Simulation summary

The reaction Si-N + HF → Si-F + H-N of one molecule with one Si-N bond in a-SiCN:H with 39 at.% H (modeled as Si₃₆N₂₂C₂₈H₅₄) (at one 1.73 Å bond picked as typical, with the attacked Si bonded to 1 H and 3 N, and the leaving N to 3 Si at angles of 100° and 131° to the bond, in the product) was studied in r2SCAN+rVV10 (remark: the glass is a bond-switching model; the attacked bond doesn't fully break), where its Si(attacked)–N(leaving) distance equals 1.97 Å, its distance between the attacked Si and the F of the molecule equals 1.68 Å, its distance between the F of the molecule and the transferred H equals 3.22 Å and its r(leaving N···transferred H) equals 1.03 Å.